At the HISS level, intermetallic Rh₂CoAl₃ (space group P4/mmm) shows a magnetization M of 0.15 Bohr magnetons per atom.
At the vdW-DF-cx level, MgMnSi (space group P4/nmm) (remark: not the ground state) shows a magnetization M of 0.60 Bohr magnetons per atom.
At the hybrid DFT (HSE06) level, calcium cobalt tin germanide (CaCo₃SnGe) (space group P-6m2) (with the lattice vectors of CaRh₃SnGe) (remark: doubtful) shows a magnetization M of 1.02 Bohr magnetons per atom.
At the DFT (r2SCAN) level, SrCrF6 (space group R-3) shows a magnetization M of 0.25 Bohr magnetons per atom.
At the AM05 level, intermetallic Mg₃Y₂Mn (space group P4/mmm) shows a magnetization M of 0.57 Bohr magnetons per atom.
At the DFT-PBEsol level, nickel lead oxide (Ni₂PbO₄) (space group Fd-3m) shows a magnetization M of 0.29 Bohr magnetons per atom.
According to DFT (r2SCAN), CrC (space group Fm-3m) has a magnetization M of 0.94 Bohr magnetons per atom.
According to PBEsol+SOC, Ba₂CuSeO₆ (space group Fm-3m) (remark: doubtful) has a magnetization M of 0.00 Bohr magnetons per atom.
According to DFT (r2SCAN), Nb2MoCo (space group P4/mmm) (+1.2% uniaxial strain along [001]) has a magnetization M of 0.34 Bohr magnetons per atom.
At the DFT (r2SCAN) level, L10 NiPd (space group P4/mmm) shows a magnetization M of 0.62 Bohr magnetons per atom.
According to r2SCAN+rVV10, FeCo2PdN (space group P4/mmm) has a magnetization M of 1.33 Bohr magnetons per atom.
According to DFT-PBEsol, L12 MnNi3 (space group Pm-3m) (+0.8% biaxial strain in the (001) plane) has a magnetization M of 1.14 Bohr magnetons per atom. As measured, unstrained MnNi3 (Cu3Au type, Pm-3m) has a saturation moment per atom of 1.1 μB (0 K, ordered).
According to r2SCAN+SOC, L12 Fe₃Ge (under uniaxial strain of -3% in the [111] direction) has a magnetization M of 1.94 Bohr magnetons per atom. Experiment gives unstrained Fe3Ge (cubic, Pm-3m) a saturation moment per atom of 1.65 μB.
At the DFT-PBEsol level, intermetallic MnCo (space group Pm-3m) shows a magnetization M of 1.99 Bohr magnetons per atom.
According to DFT (r2SCAN), calcium cobalt oxide (CaCo₂O₆) (space group P-31m) (uniaxial strain ∥ [11-20]: +2.25%, transverse dimensions constant) has a magnetization M of 0.44 Bohr magnetons per atom.
According to WC, LaBiRuAlO6 (space group R3) has a magnetization M of 0.10 Bohr magnetons per atom.
According to DFT-PBEsol, intermetallic Ni₇Hg (space group Fm-3m) has a magnetization M of 0.39 Bohr magnetons per atom.
According to SCAN, intermetallic CoNi₂Cu (space group P4/mmm) has a magnetization M of 0.77 Bohr magnetons per atom.
At the HISS level, Rb2MoCl4Br2 (space group I4/mmm) shows a magnetization M of 0.22 Bohr magnetons per atom.
According to DFT (LDA), MnCo2Ga3 (space group P4/mmm) (-2.4% biaxial strain in the (110) plane) has a magnetization M of 0.39 Bohr magnetons per atom.
According to optB88-vdW, CoCu5 (space group C2/m) has a magnetization M of 0.23 Bohr magnetons per atom.
At the HISS level, zinc iron antimonide (ZnFeSb) (space group P4/nmm) (with the lattice vectors of CuFeSb) shows a magnetization M of 1.01 Bohr magnetons per atom.
According to optB86b-vdW, intermetallic Ta₂AlCo₅ (space group C222) has a magnetization M of 0.23 Bohr magnetons per atom.
According to DFT-PBEsol, intermetallic Ti₃Zn₂In (space group Cmmm) has a magnetization M of 0.01 Bohr magnetons per atom.